rhombohedral InSe(0001)/Pb3O4(110) heterojunction | r²SCAN+rVV10 with HSE06 band edges | valence band offset E_v(InSe) − E_v(Pb3O4): -0.02 eV | conduction band offset E_c(InSe) − E_c(Pb3O4): -0.64 eV
F-43m AlP(100) on I4/mcm Ba3TiS5(001) | r²SCAN+rVV10 with HSE06 band edges | valence band offset E_v(AlP) − E_v(Ba3TiS5): -0.29 eV | conduction band offset E_c(AlP) − E_c(Ba3TiS5): -0.23 eV
Cmc21 Ge2ON2(110) on I41/amd ZrSiO4(110) | r²SCAN+rVV10 with HSE06 band edges | valence band offset E_v(Ge2ON2) − E_v(ZrSiO4): 2.01 eV | conduction band offset E_c(Ge2ON2) − E_c(ZrSiO4): -0.02 eV
Ba3V2O8(01-15)/GeS(100) heterojunction | r²SCAN+rVV10 with HSE06 band edges | valence band offset E_v(Ba3V2O8) − E_v(GeS): -2.78 eV | conduction band offset E_c(Ba3V2O8) − E_c(GeS): 0.88 eV
NdOCl(001)/Li2Se(110) heterojunction | r²SCAN+rVV10 with HSE06 band edges (remark: 4f levels left out) | valence band offset E_v(NdOCl) − E_v(Li2Se): -1.91 eV | conduction band offset E_c(NdOCl) − E_c(Li2Se): 0.35 eV
ZnSnSb2(110)/CuAlTe2(110) heterojunction, coincidence cell 3 | r²SCAN+rVV10 (remark: this method missed its lab check) | valence band offset E_v(ZnSnSb2) − E_v(CuAlTe2): 0.42 eV | conduction band offset E_c(ZnSnSb2) − E_c(CuAlTe2): -1.08 eV
Cu2ZnGeTe4(001)/LaCuOSe(100) heterojunction | r²SCAN+rVV10 with HSE06 band edges | valence band offset E_v(Cu2ZnGeTe4) − E_v(LaCuOSe): 0.45 eV | conduction band offset E_c(Cu2ZnGeTe4) − E_c(LaCuOSe): -1.78 eV
CaMg2Sb2(0001)/rhombohedral InSe(0001) heterojunction | r²SCAN+rVV10 with HSE06 band edges | valence band offset E_v(CaMg2Sb2) − E_v(InSe): 1.57 eV | conduction band offset E_c(CaMg2Sb2) − E_c(InSe): 1.62 eV
CaSb2O6(10-12)/ZnGa2S4(100) heterojunction | r²SCAN+rVV10 with HSE06 band edges | valence band offset E_v(CaSb2O6) − E_v(ZnGa2S4): -2.22 eV | conduction band offset E_c(CaSb2O6) − E_c(ZnGa2S4): -0.99 eV
CaCl2(110)/Te2O5(10-1) heterojunction | r²SCAN+rVV10 with HSE06 band edges | valence band offset E_v(CaCl2) − E_v(Te2O5): 0.37 eV | conduction band offset E_c(CaCl2) − E_c(Te2O5): 4.08 eV
R-3m BaGeF6(01-12) on Ama2 Sr2SnS4(010) | r²SCAN+rVV10 with HSE06 band edges | valence band offset E_v(BaGeF6) − E_v(Sr2SnS4): -4.80 eV | conduction band offset E_c(BaGeF6) − E_c(Sr2SnS4): 0.17 eV
Rb2SnCl6(111)/CaCrO4(100) heterojunction | r²SCAN+rVV10 with HSE06 band edges | valence band offset E_v(Rb2SnCl6) − E_v(CaCrO4): 0.13 eV | conduction band offset E_c(Rb2SnCl6) − E_c(CaCrO4): 0.34 eV
ZrCl2(0001)/Te2SO7(110) heterojunction | r²SCAN+rVV10 with HSE06 band edges | valence band offset E_v(ZrCl2) − E_v(Te2SO7): 3.60 eV | conduction band offset E_c(ZrCl2) − E_c(Te2SO7): 0.14 eV
Ga2AsP(112) [zincblende (110)]/Si(110) heterojunction, coincidence cell 2 | r²SCAN+rVV10 (remark: not checked against measurements) | valence band offset E_v(Ga2AsP) − E_v(Si): -0.07 eV | conduction band offset E_c(Ga2AsP) − E_c(Si): 0.58 eV
GdScO3(110)/HfSe2(0001) heterojunction | r²SCAN+rVV10 with HSE06 band edges (remark: 4f levels left out) | valence band offset E_v(GdScO3) − E_v(HfSe2): -0.26 eV | conduction band offset E_c(GdScO3) − E_c(HfSe2): 5.02 eV
AlInN2(100) [wurtzite (11-20)]/Sr2TiO4(001) heterojunction | r²SCAN+rVV10 with HSE06 band edges | valence band offset E_v(AlInN2) − E_v(Sr2TiO4): 2.60 eV | conduction band offset E_c(AlInN2) − E_c(Sr2TiO4): 1.58 eV
Mg3Sb2(10-11)/SiC2N4(111) heterojunction | r²SCAN+rVV10 with HSE06 band edges | valence band offset E_v(Mg3Sb2) − E_v(SiC2N4): 3.35 eV | conduction band offset E_c(Mg3Sb2) − E_c(SiC2N4): -1.69 eV
rhombohedral GeTe(11-20)/HgI2(001) heterojunction | r²SCAN+rVV10 with HSE06 band edges | valence band offset E_v(GeTe) − E_v(HgI2): 1.55 eV | conduction band offset E_c(GeTe) − E_c(HgI2): 0.48 eV
AlN(11-20)/SnNb2O6(100) heterojunction | r²SCAN+rVV10 with HSE06 band edges | valence band offset E_v(AlN) − E_v(SnNb2O6): -0.07 eV | conduction band offset E_c(AlN) − E_c(SnNb2O6): 3.09 eV
BP(110)/Zn2SnO4(100) [spinel (110)] heterojunction | r²SCAN+rVV10 with HSE06 band edges | valence band offset E_v(BP) − E_v(Zn2SnO4): 1.86 eV | conduction band offset E_c(BP) − E_c(Zn2SnO4): 1.00 eV
P63/mmc GaSe(0001) on P42/mnm SnO2(100) | r²SCAN+rVV10 with HSE06 band edges | valence band offset E_v(GaSe) − E_v(SnO2): 3.05 eV | conduction band offset E_c(GaSe) − E_c(SnO2): 1.99 eV
P63/mmc MoS2(0001) on C2/m BiS2(110) | r²SCAN+rVV10 with HSE06 band edges | valence band offset E_v(MoS2) − E_v(BiS2): -0.26 eV
AgAlTe2(103)/AgGaTe2(103) heterojunction, coincidence cell 3 | r²SCAN+rVV10 with dielectric-dependent hybrid r²SCAN band edges (remark: not checked against measurements) | valence band offset E_v(AgAlTe2) − E_v(AgGaTe2): -0.36 eV | conduction band offset E_c(AgAlTe2) − E_c(AgGaTe2): 0.77 eV
CuInTe2(001)/Ba2CaWO6(110) heterojunction | r²SCAN+rVV10 with HSE06 band edges | valence band offset E_v(CuInTe2) − E_v(Ba2CaWO6): 3.45 eV | conduction band offset E_c(CuInTe2) − E_c(Ba2CaWO6): 0.03 eV
Sc4C3(100)/BiOF(001) heterojunction | r²SCAN+rVV10 with HSE06 band edges | valence band offset E_v(Sc4C3) − E_v(BiOF): 2.40 eV
Pbcm TlF(100) on Pca21 Bi2MoO6(120) | r²SCAN+rVV10 with HSE06 band edges | valence band offset E_v(TlF) − E_v(Bi2MoO6): 1.00 eV | conduction band offset E_c(TlF) − E_c(Bi2MoO6): 1.45 eV
InP(110)/LaScO3(001) heterojunction | r²SCAN+rVV10 with HSE06 band edges | valence band offset E_v(InP) − E_v(LaScO3): 2.34 eV | conduction band offset E_c(InP) − E_c(LaScO3): -2.11 eV
MgGeP2(101)/CuGaSe2(101) heterojunction, coincidence cell 2 | r²SCAN+rVV10 (remark: this method missed its lab check) | valence band offset E_v(MgGeP2) − E_v(CuGaSe2): -0.55 eV | conduction band offset E_c(MgGeP2) − E_c(CuGaSe2): 0.56 eV
SiO2(100) [I-42d]/RhF3(10-14) heterojunction | r²SCAN+rVV10 with HSE06 band edges | valence band offset E_v(SiO2) − E_v(RhF3): -2.30 eV | conduction band offset E_c(SiO2) − E_c(RhF3): 2.32 eV
CdSnAs2(110)/CdZnTe2(112) [zincblende (110)] heterojunction, coincidence cell 2 | r²SCAN+rVV10 (remark: not checked against measurements) | valence band offset E_v(CdSnAs2) − E_v(CdZnTe2): 0.02 eV | conduction band offset E_c(CdSnAs2) − E_c(CdZnTe2): -1.10 eV
BaCu4S3(010)/GaSb(110) heterojunction | r²SCAN+rVV10 with HSE06 band edges | valence band offset E_v(BaCu4S3) − E_v(GaSb): -0.14 eV | conduction band offset E_c(BaCu4S3) − E_c(GaSb): 0.11 eV
Si2N2O(110)/Ca2V2O7(100) heterojunction | r²SCAN+rVV10 with HSE06 band edges | valence band offset E_v(Si2N2O) − E_v(Ca2V2O7): 1.24 eV | conduction band offset E_c(Si2N2O) − E_c(Ca2V2O7): 3.38 eV